Computed values

[DFT (r2SCAN)] La3Pd3SbP2 [P63mc]: density = 7.47 g/cm³, energy above competing phases = 43 meV/atom, cohesive energy = 5.05 eV/atom, states at Fermi level = 0.25 per eV per atom
[r²SCAN+rVV10] ScSn2TaO6 [R3m]: density = 6.80 g/cm³, energy above competing phases = 127 meV/atom, cohesive energy = 6.24 eV/atom
[DFT (r2SCAN)] MnCoAs [P-62m]: density = 7.95 g/cm³, cohesive energy = 3.89 eV/atom, states at Fermi level = 0.475 per eV per atom
[DFT (r2SCAN)] VMn6Ir6 [Cmmm]: density = 14.02 g/cm³, energy above competing phases = 65 meV/atom, cohesive energy = 5.55 eV/atom, states at Fermi level = 0.44 per eV per atom
[DFT (r2SCAN)] Na5InO4 [Cc]: density = 3.26 g/cm³, cohesive energy = 3.44 eV/atom
[DFT (r2SCAN)] strontium gallium tantalate [I4/m]: density = 7.07 g/cm³, cohesive energy = 6.19 eV/atom
[r²SCAN+U] Na2Fe2MoO5 [P-1]: density = 5.11 g/cm³
[r²SCAN+U+rVV10] TiHCl2 [C2/c]: density = 2.57 g/cm³, energy above competing phases = 157 meV/atom
[DFT (r2SCAN)] IrTaTe [F-43m]: density = 13.30 g/cm³, energy above competing phases = 728 meV/atom, cohesive energy = 5.63 eV/atom, states at Fermi level = 1.12 per eV per atom
[DFT (r2SCAN)] cubic perovskite caesium calcium fluoride: density = 4.15 g/cm³, energy above competing phases = -11 meV/atom, cohesive energy = 4.82 eV/atom
[r²SCAN+rVV10] LaBi2 [Pnma]: density = 9.57 g/cm³, energy above competing phases = 31 meV/atom, cohesive energy = 3.96 eV/atom, states at Fermi level = 0.66 per eV per atom
[r²SCAN+rVV10] alpha-quartz silicon(IV) oxide [P3221]: density = 2.71 g/cm³, cohesive energy = 6.56 eV/atom [lab value: density 2.6 g/cm³ (quartz, 293 K), cohesive energy 434 kcal/mol (quartz)]